{"formula": "H-terminated Ge(110) (apart from the reaction site)", "case": "band of the Ge-H stretch of GeH bonded to three Ge (2 modes per cell) at the reacting site after the step PH3(g) → PH2* + H* (at two bonded surface atoms (bare Ge and bare Ge)), simulation cell of 1.4 nm²", "xc": "GGA-PBEsol", "remark": "not checked against measurements; the product may have lower forms", "infrared intensity (per cell, field normal to the surface) [km/mol]": 20}
{"formula": "a single Au adatom on bare TiN(111), ending in Ti", "xc": "transition-state theory on RPBE with rev-vdW-DF2's prefactor", "remark": "the same calculation in r2SCAN+rVV10 missed its lab check on barriers; the program warned about an electronic state; the slab's magnetism may be an artefact; only a scale, as the barrier is under 3 kT", "rate per path of hopping in the easiest direction (250 °C) [s⁻¹]": 9e+10, "rate per path of hopping in the easiest direction (400 °C) [s⁻¹]": 1.6e+11}
{"formula": "wz-GaN with a cation-site Sc concentration of 33.3%", "case": "σ = 0, Ga₃₂Sc₁₆N₄₈ SQS (one configuration), homogeneous P reversal, wurtzite → h-BN-like → inverted wurtzite", "xc": "GGA-PBEsol", "remark": "the same calculation in r2SCAN+rVV10 missed its lab check; real films switch at far lower fields", "intrinsic coercive field from the path's steepest slope (forward) [MV/cm]": 17.7, "intrinsic coercive field from the path's steepest slope (backward) [MV/cm]": 17.6}
{"formula": "ordered Hf₀.₅Zr₀.₅O₂", "sg": "P1̄", "case": "P_Zr center, ordered alloy", "xc": "HSE", "distance from the P atom to its nearest neighbour, O (charge +1) [Å]": 1.54, "displacement of the P atom from the lattice site (charge +1) [Å]": 0.67, "distance from the P atom to its nearest neighbour, O (charge -1) [Å]": 1.64, "displacement of the P atom from the lattice site (charge -1) [Å]": 0.58}
{"formula": "the reaction N(CH3)2* → CH3NCH2* + H* on W(110)", "xc": "rev-vdW-DF2", "remark": "not checked against measurements", "reaction energy (each species adsorbed separately) [eV]": -0.93}
{"formula": "amorphous In2O3", "case": "metal with a share of the trapped electrons at an O vacancy holding one H (charge -1; with two electrons trapped on metals)", "xc": "HSE06 ΔSCF on r2SCAN geometries", "remark": "not checked against measurements; a learned potential made the glass; most sites may ionize in a larger cell; some sites include a lasting rearrangement of the glass; most sites are probably less stable than at charge +1", "scatter (1σ) of the core-level In 3d binding-energy shift (over 5 sites where that is In) [eV]": 0.24}
{"formula": "8-formula-unit SrHfO₃ perovskite supercell with 4 Ca substituted for Sr", "case": "one quasirandom cell at its zero-stress lattice parameters, Pm space group, pseudocubic axes ordered a ≤ b ≤ c", "xc": "r2SCAN+rVV10", "remark": "not checked against measurements", "lattice constant a [Å]": 4.024, "lattice constant b [Å]": 4.027, "lattice constant c [Å]": 4.035, "volume per formula unit [Å³]": 65.39}
{"formula": "amorphous oxide with a metal composition of In:Ga:Zn = 1:4:1", "case": "O atom (neighbours Ga at 1.93 Å (which has 5 O), Ga at 1.96 Å (3 O), In at 2.19 Å (5 O); 2.74 Å from the defect) at an O vacancy holding two H (charge +1; as H2; the missing O was bonded to 3 Ga; nearest metals Ga at 1.9 Å, Ga at 2.4 Å, Ga at 2.8 Å, Ga at 3.0 Å and Ga at 3.2 Å)", "xc": "HSE06 on r2SCAN geometries", "remark": "a learned potential made the glass; this form is never the stable one in HSE06", "net s spin on the atom (in its PAW sphere) [electrons]": 0.008, "net p spin on the atom (in its PAW sphere) [electrons]": 0.047}
{"formula": "amorphous InGaZnO4 with 6.9 OH per nm²", "case": "reaction O-H* + HfCl4 → O-HfCl3* + HCl at a full inhibitor layer of butanethiol (bound by BuSH + OH* → C4H9S* + H2O; 5.2 per nm²), 1.16 nm² cell, gas at 10 Pa", "xc": "transition-state theory on HSE06-D3(BJ)//r2SCAN+rVV10", "remark": "not checked against measurements; a higher saddle may lie on the way; from a constrained structure, not a true saddle; one patch of a glass that a learned potential made; the slab has a lower form; the true top may be higher; with estimated vibrations", "log10 of the rate constant of the reaction from the adsorbed state in s⁻¹ (250 °C)": 2.8}
{"formula": "Rh^h-stacked bilayer WSe₂ (AbA AbA)", "case": "at 2 GPa vertical pressure, sites listed from the bottom up, capitals for anions", "xc": "optB86b-vdW", "remark": "not checked against measurements; sensitive to the choice of valence shells", "energy (enthalpy) relative to AbA BcB stacking [meV per unit cell]": 139.80, "interlayer spacing between the facing atomic planes [Å]": 3.560}
{"formula": "N,N'-dimethylacetamidine adsorbed on α-cristobalite SiO2(101) with 4.9 single silanols per nm²", "case": "coverage 0.61 per nm², intact", "xc": "rev-vdW-DF2//r2SCAN+rVV10", "remark": "the same calculation in r2SCAN+rVV10 missed its lab check; at best metastable, as a reacted form is lower in r2SCAN+rVV10", "adsorption energy (negative if bound) [eV]": -1.19}
{"formula": "cobalt disilicide", "sg": "Fm3̄m", "case": "CaF2-type, under uniaxial tensile stress along [100]", "xc": "r²SCAN", "remark": "run without spin, though a magnetic state lies lower at the highest stress; past the first instability in r2SCAN", "true tensile stress (at 15% tensile strain) [GPa]": 15.5, "true tensile stress (at 17.5% tensile strain) [GPa]": 17.4, "true tensile stress (at 20% tensile strain) [GPa]": 19.7, "true tensile stress (at 22.5% tensile strain) [GPa]": 22.6, "true tensile stress (at 25% tensile strain) [GPa]": 25.4, "true tensile stress (at 27.5% tensile strain) [GPa]": 28.1}
{"formula": "β-Si3N4(0001) with 6.0 OH and 6.0 NH per nm²", "case": "Hf(NO3)4 adsorbed, 1.50 nm² cell", "xc": "transition-state theory on r2SCAN+rVV10", "remark": "not checked against measurements; includes a surface proton's move; the slab has a lower form", "Arrhenius activation energy of molecular desorption (250 °C) [eV]": 1.73, "log10 of the prefactor of molecular desorption in s⁻¹ (250 °C)": 19.2, "log10 of the rate constant of molecular desorption in s⁻¹ (150 °C)": -1.5, "log10 of the rate constant of molecular desorption in s⁻¹ (250 °C)": 2.5, "log10 of the rate constant of molecular desorption in s⁻¹ (350 °C)": 5.2, "log10 of the rate constant of molecular desorption in s⁻¹ (450 °C)": 7.1}
{"formula": "decomposition of adsorbed SiBrCl₃ to adsorbed SiBrCl₂ and adsorbed Cl on silicon-terminated TiSi(210) (indexed with b < c < a)", "xc": "RPBE//rev-vdW-DF2", "remark": "the reactant is unbound in this method, so this means little", "activation barrier from the adsorbed reactant [eV]": 0.58}
{"formula": "P-doped Ge (Fd-3m, 6.8×10²⁰ cm⁻³, 1.56 at.% substitutional P)", "case": "neutral dopants in a periodic supercell, undoped r2SCAN lattice parameters, without SOC, CBM taken at L", "xc": "TASK on r2SCAN geometries", "remark": "not checked against measurements; the sampled k-points may miss some valleys", "Fermi level above the conduction band edge [eV]": 0.385}
{"formula": "nickel monosilicide", "sg": "Pnma", "case": "freestanding 1.17-nm-thick (010)-oriented thin film, 7 atomic planes, ordered array of 3.5 F adatoms per nm² on the upper surface, at 300 K, current flow in the [001] direction", "xc": "PBEsol on rescaled r2SCAN geometries", "remark": "not checked against measurements", "ballistic conductance per width (Fermi level shifted by -0.2 eV) [G₀/nm]": 5.72, "ballistic conductance per width (Fermi level shifted by -0.1 eV) [G₀/nm]": 6.15, "ballistic conductance per width (Fermi level shifted by +0.1 eV) [G₀/nm]": 6.34, "ballistic conductance per width (Fermi level shifted by +0.2 eV) [G₀/nm]": 5.55}